Computed values

Calculations on Ti5V2Ag21 (P-3m1) with DFT-PBE yield a formation energy per atom of 0.25 eV atom⁻¹.

Calculations on CO2 (Ima2) with MACE-MPA-0 (machine-learned potential) yield a formation energy per atom of -1.00 eV atom⁻¹.